## Ta5Mo3 [C2/m], Ti substituting for Ta (site 3 of 3), 1 in 15
BEEF-vdW results
remark: doubtful: it includes the strain energy of another functional's geometry
substitution energy: 0.2 eV

## Ir1 Rh1 Y2 [Fm-3m], Ir-site Au (AuIr), 1 in 8
DFT-r2SCAN results
substitution energy: 0.1 eV

## In3 N1 P2 [Cm], N-site As (AsN) (site 2 of 2), 1 in 6
DFT-PBEsol results
remark: doubtful: it includes the strain energy of another functional's geometry
substitution energy: -0.5 eV

## Ca2Pt3AlSi4 [C222], Pd substituting for Pt (4-fold site), 1 in 9
rev-vdW-DF2 results
remark: doubtful: it includes the strain energy of another functional's geometry
substitution energy: 0.3 eV